Simulation summary

According to optB88-vdW//r2SCAN+rVV10, the reaction Al(iBu)3 → C12H26Al* + H* (by C-H scission; Al(iBu)3 = triisobutylaluminium) at a full inhibitor layer of butanethiol (bound by BuSH → C4H9S* + ½ H2; 5.7 per nm²), less one molecule per cell, on pristine Ru(0001) (1.57 nm² surface unit cell) (remark: not checked against measurements) has a reaction energy to the adsorbed products, relative to the separated reactants of -0.18 eV.

According to optB88-vdW//r2SCAN+rVV10, the reaction Mo(MeCp)(CO)2(NO) → Mo(MeCp)(CO)(NO)* + CO (Mo(MeCp)(CO)2(NO) = dicarbonyl(methylcyclopentadienyl)(nitrosyl)molybdenum) at a full inhibitor layer of acetic acid (bound by AcOH + OH* → C2H3O2* + H2O; 3.4 per nm²), less one molecule per cell, on OH-terminated amorphous SiO2 (4.1 OH nm⁻²) (1.45 nm² surface unit cell) (remark: not checked against measurements; one patch of a glass that a learned potential made; the slab has a lower form) has a reaction energy to the adsorbed products, relative to the separated reactants of 0.73 eV and a ΔEr for non-interacting reactants going to non-interacting products of 0.89 eV.

According to rev-vdW-DF2//r2SCAN+rVV10, MoCl5 adsorbed on a full inhibitor layer of CF3C2H4SH (bound by CF3C2H4SH → C3H4SF3* + ½ H2; 5.9 per nm²) on pristine Mo(110) (1.54 nm² surface unit cell) (remark: not checked against measurements) has an adsorption energy for molecular (undissociated) adsorption, negative if favorable of -0.38 eV.

At the rev-vdW-DF2//r2SCAN+rVV10 level, the reaction MoO2Cl2 → MoOCl2* + O* at a full inhibitor layer of (dimethylamino)trimethylsilane (bound by SiMe3(NMe2) → SiC5H14N* + ½ H2; 0.9 per nm²) on clean (010) surface of orthorhombic NiSi (Pnma, b < a and b < c) (1.13 nm² surface unit cell) (remark: not checked against measurements; from a constrained structure, not a true saddle; the slab has a lower form) shows an energy of the transition state with respect to the separated reactants of -2.35 eV and a shift of the transition-state energy by the inhibitor, inhibited less uninhibited surface, each at its best site of -0.71 eV.

According to r2SCAN+rVV10, the reaction Mo(CO)6 → Mo(CO)5* + CO* at a full inhibitor layer of benzotriazole (bound by benzotriazole → C6H4N3* + ½ H2; 5.0 per nm²) on clean TiN(100) (1.78 nm² surface unit cell) (remark: not checked against measurements; from a constrained structure, not a true saddle) has an energy of the transition state with respect to the separated reactants of 7.01 eV, an activation energy from the adsorbed state of 7.40 eV and a shift of the transition-state energy by the inhibitor, inhibited less uninhibited surface, each at its best site of 8.09 eV.

According to rev-vdW-DF2//r2SCAN+rVV10, the reaction Hf(NMe2)4 → C8H23HfN4* + H* (by C-H scission; Hf(NMe2)4 = tetrakis(dimethylamido)hafnium) at a full inhibitor layer of aniline (bound by aniline → C6H6N* + ½ H2; 3.4 per nm²) on bare WC(0001), ending in W (0.88 nm² cell) (remark: not checked against measurements; crowded by its periodic images; from a constrained structure, not a true saddle; the layer has a lower form) has an activation energy from the adsorbed state of 2.23 eV.

At the ωB97M-V//r2SCAN+rVV10 level, H2 adsorbed on a-Ta2O5:OH (4.7 per nm²) with O-Mo(C6H6)(C6H6·H)* from the O-H* + Mo(C6H6)2 step (1.27 nm² surface unit cell) (remark: not checked against measurements; one patch of a glass that a learned potential made; the slab has a lower form) shows an adsorption energy for molecular (undissociated) adsorption, negative if favorable of -0.09 eV.

According to r2SCAN+rVV10, the reaction RuEt(CO)2* + H2 → RuH(CO)2* + C2H6 on amorphous HfO2 with 6.7 OH per nm², carrying the product of O-H* + RuCpEt(CO)2 → O-RuEt(CO)2* + CpH (1.19 nm² surface unit cell) (remark: one patch of a glass that a learned potential made; the precursor's own reaction is doubtful) has a Ru–H bond length of the newly formed bond in the product of 1.54 Å.